First-principles data

* SnPb5O8 (space group P-1): rev-vdW-DF2 volume 18.2 Å³/atom
* AuCaBaO2Cl (space group P2/m, #10): r2SCAN+D3(BJ) formation energy -2.32 eV/atom
* Mg6Ir2Ag (space group P-3m1), (11-20) surface, 9.1 Å film: HISS (remark: doubtful: it includes the strain energy of another functional's geometry) surface energy 1.12 J/m2
* Si2C3 (space group Cm, #8): HSE lattice constant a 10.09 Å, lattice constant b 2.977 Å, lattice constant c 7.317 Å
* Hf4CN3(110) surface (space group P4/mmm, #123), 4.5-Å-thick slab: HSE work function 2.86 eV
* Y9In3O2 (space group P-3m1), Cd substituting for In (site 1 of 2), 1 in 6: GGA-PBEsol density of states within about 0.4 eV of the Fermi level 0.756 states/eV per atom
* HfZr3CN3 (space group P4mm), neutral Zr-on-Hf antisite, 32-atom cell, from the pure elements: GGA-PBEsol formation energy -0.07 eV
* germanium (space group P42/mnm, #136), neutral lattice vacancy (VGe) (site 2 of 2), periodic cell with 48 atoms: r²SCAN mean outward shift of the defect site's first shell of neighbours -0.116 Å, largest shift of a host atom 0.395 Å
* nickel(II) perrhenate (space group P-3m1, #164), neutral oxygen-site vacancy (VO) (1-fold site), periodic cell with 33 atoms: r2SCAN+rVV10 net spin moment of the cell 6 μB, largest spin moment on one atom 1.698 μB
* NiMg4O5(100) surface (space group C2/m, #12), 17.1-Å-thick slab: r2SCAN+rVV10 electron affinity 4.26 eV
* CrRh3, (100) film, about 8 Å thick, with Pt for the outermost Cr: MS1 density of states within about 0.2 eV of the Fermi level 1.254 states/eV per atom
* NiRu2(001) surface (space group Cmcm, #63), 10.5-Å-thick slab: rVV10 work function 5.33 eV
* Sc2Sr2O5(010) surface (space group C2/m, #12), 6.2-Å-thick slab: HSE mean distance to the nearest neighbour 2.061 Å, distance between the film's outermost nuclei 4.185 Å, shortest distance between two atoms 1.891 Å
* Rh5HfY4(110) surface (space group P4/mmm, #123), 7.0-Å-thick slab: HSE computed band gap 0.00 eV
* Cr4FeMgO8 (space group Imm2, #44), neutral hydrogen in an interstitial position (H_{i}), 28-atom supercell, elemental reference states: GGA-PBEsol formation energy 1.19 eV
* B4N3P (space group Amm2, #38): DD-r2SCANH computed widest gap near the Fermi level 1.697 eV, computed gap between filled and empty levels 1.697 eV
* AgSbTe2 (space group P-3m1): HSE density of states within about 0.4 eV of the Fermi level 0.421 states/eV per atom
* Co4TiGe6 (space group I-42m, #121): GGA-PBEsol lowest optical phonon at the zone centre (negative if imaginary) 86.40 cm⁻¹
* PdMg2(100) surface (space group I4/mcm, #140), 12.6-Å-thick slab: r²SCAN (remark: doubtful) density of states within about 0.2 eV of the Fermi level 0.444 states/eV per atom
* Sc2TiO5 (space group Cmcm), (010) surface, 10.2 Å film: rigid-ion Morse (force field) surface energy 1.57 J/m2
* Hf3TiS5Se3, neutral Se vacancy (site 3 of 3) in a sheet, 36-atom cell: GGA-PBEsol (remark: doubtful: the moment doesn't fit the electron count, so bands are partly filled on this k-mesh) net spin moment of the cell 0.998 μB, largest spin moment on one atom 0.196 μB
* Ga5NiPdSr(010) surface (space group Imm2, #44), 17.8-Å-thick slab: r²SCAN surface energy 1.11 J/m2
* TaMo2VS8 (space group P-6m2, #187): DFT-LDA density of states within about 0.4 eV of the Fermi level 0.348 states/eV per atom, spin polarisation near the Fermi level -7.45 %, largest spin moment on one atom 0.617 μB
* Bi2Zn2Ca(11-20) surface (space group P-3m1, #164), 9.1-Å-thick slab: r2SCAN+SOC computed band gap 0.40 eV